Computed values

* monoclinic Na2O3Pd (#12): r²SCAN net magnetic moment 0.0 μB/atom
* tetragonal InLi2NaP2 (#122): r²SCAN net magnetic moment 0.0 μB/atom